Simulation summary

Within transition-state theory on optB88-vdW//r2SCAN+rVV10, bis(ethylcyclopentadienyl)ruthenium adsorbed on a full inhibitor layer of aniline (bound by aniline → C6H6N* + ½ H2; 3.9 per nm²), less one molecule per cell, on (2×1)-O/Mo(110) with 1/2 ML of O at 3-fold sites (1.82 nm² supercell, gas pressure 10 Pa) (remark: not checked against measurements; with estimated vibrations) is found to have a log10 of the equilibrium site occupancy (fraction of sites) by the intact molecule at 250 °C, neglecting reactions of -5.8.
Within transition-state theory on rev-vdW-DF2//r2SCAN+rVV10, H2O adsorbed on a full inhibitor layer of butanethiol (bound by BuSH → C4H9S* + ½ H2; 6.1 per nm²) on bare W(110) (1.48 nm² cell, gas at 10 Pa) (remark: r2SCAN+rVV10 missed its lab check on layers' densities and losses; includes a rearrangement of the surface) is found to have a log10 of the equilibrium site occupancy (fraction of sites) by the intact molecule at 250 °C, neglecting reactions of -12.8.
Within transition-state theory on rev-vdW-DF2//r2SCAN+rVV10, tetrakis(dimethylamido)hafnium adsorbed on a full inhibitor layer of ethanol (bound by EtOH + OH* → C2H5O* + H2O; 5.7 per nm²) on wurtzite-type CoO(0001) surface with a bridging OH coverage of 5.7 nm⁻² (model of the native oxide of Co) (1.40 nm² supercell, gas pressure 10 Pa) (remark: not checked against measurements; this method nearly closes the oxide's gap; with estimated vibrations) is found to have a log10 of the equilibrium site occupancy (fraction of sites) by the intact molecule at 250 °C, neglecting reactions of -10.5.
Within transition-state theory on optB88-vdW//r2SCAN+rVV10, HfCl4 adsorbed on a full inhibitor layer of octylphosphonic acid (bound by OctPO3H2 → PC8H18O3* + ½ H2; 5.7 per nm²), less one molecule per cell, on clean (0001) surface of ruthenium (1.57 nm² supercell, gas pressure 10 Pa) (remark: not checked against measurements; the adsorbed precursor has a lower state, perhaps behind a barrier; the reference layer relaxed to a lower form; with estimated vibrations) is found to have a log10 of the equilibrium site occupancy (fraction of sites) by the intact molecule at 250 °C, neglecting reactions of -5.3.
Bis(acetylacetonato)dioxomolybdenum adsorbed on a full inhibitor layer of butanethiol (bound by BuSH → C4H9S* + ½ H2; 5.6 per nm²) on clean TiN(100) (1.78 nm² supercell, gas pressure 10 Pa) was studied in transition-state theory on rev-vdW-DF2//r2SCAN+rVV10 (remark: not checked against measurements; its electronic state is in doubt; the reference layer relaxed to a lower form; with estimated vibrations), where its log10 of the equilibrium site occupancy (fraction of sites) by the intact molecule at 250 °C, neglecting reactions equals -10.4.
Within transition-state theory on r2SCAN+rVV10, bis(ethylcyclopentadienyl)ruthenium adsorbed on Co(0001), with a full layer of H in fcc hollows (0.84 nm² cell, gas at 10 Pa) (remark: not checked against measurements; another reaction may be faster; crowded by its periodic images) is found to have a log10 of the equilibrium site occupancy (fraction of sites) by the intact molecule at 250 °C, neglecting reactions of -4.5.
Tetrakis(dimethylamido)hafnium adsorbed on a full inhibitor layer of phenylphosphonic acid (bound by PhPO3H2 + OH* → PC6H5O3* + H* + H2O; 3.3 per nm²), less one molecule per cell, on non-crystalline HfO2 with 6.7 surface OH groups per square nanometer (1.19 nm² supercell, gas pressure 10 Pa) was studied in transition-state theory on r2SCAN+rVV10 (remark: not checked against measurements; one patch of a glass that a learned potential made; with estimated vibrations), where its log10 of the equilibrium site occupancy (fraction of sites) by the intact molecule at 250 °C, neglecting reactions equals -7.2.
H2 adsorbed on amorphous MoO3 with 4.1 OH per nm² (a model of molybdenum's native oxide), carrying the product of O-H* + Ru(dmpd)2 → O-Ru(dmpd)* + Hdmpd (1.46 nm² supercell, gas pressure 10 Pa) was studied in transition-state theory on optB88-vdW//r2SCAN+rVV10 (remark: not checked against measurements; one patch of a glass that a learned potential made; the precursor's own reaction is doubtful), where its log10 of the equilibrium site occupancy (fraction of sites) by the intact molecule at 250 °C, neglecting reactions equals -7.7.
(cyclopentadienyl)tris(dimethylamido)hafnium adsorbed on a full inhibitor layer of thiophene (bound by thiophene → C4H3S* + ½ H2; 4.7 per nm²), less one molecule per cell, on clean (111) surface of copper (1.48 nm² supercell, gas pressure 10 Pa) was studied in transition-state theory on rev-vdW-DF2//r2SCAN+rVV10 (remark: not checked against measurements; the inhibitors move aside, over an unknown barrier; with estimated vibrations), where its log10 of the equilibrium site occupancy (fraction of sites) by the intact molecule at 250 °C, neglecting reactions equals -10.2.
H2 adsorbed on β-Si3N4(0001) with 6.0 OH and 6.0 NH per nm², carrying the product of O-H* + Mo(MeCp)(CO)2(NO) → O-Mo(CO)2(NO)* + MeCpH (1.50 nm² supercell, gas pressure 10 Pa) was studied in transition-state theory on ωB97M-V//r2SCAN+rVV10 (remark: not checked against measurements; the precursor's own reaction is doubtful; the slab has a lower form), where its log10 of the equilibrium site occupancy (fraction of sites) by the intact molecule at 250 °C, neglecting reactions equals -7.9.
(cyclopentadienyl)tris(dimethylamido)hafnium adsorbed on a full inhibitor layer of (dimethylamino)dimethyl(octyl)silane (bound by SiMe2(nOct)(NMe2) + H* → SiC10H23* + C2H7N; 2.8 per nm²), less one molecule per cell, on amorphous SiO2 with 4.1 OH per nm² (1.45 nm² cell, gas at 10 Pa) was studied in transition-state theory on r2SCAN+rVV10 (remark: not checked against measurements; a better pose may have been missed; one patch of a glass that a learned potential made; the reference layer relaxed to a lower form; the slab has a lower form; with estimated vibrations), where its log10 of the equilibrium site occupancy (fraction of sites) by the intact molecule at 250 °C, neglecting reactions equals -8.0.
Within transition-state theory on ωB97M-V//r2SCAN+rVV10, SiH3Cl adsorbed on Si0.5Ge0.5(100)-(2×1), with one H on each dimer atom (1.22 nm² cell, gas at 10 Pa) (remark: not checked against measurements; one random arrangement of the alloy) is found to have a log10 of the equilibrium site occupancy (fraction of sites) by the intact molecule at 250 °C, neglecting reactions of -8.4.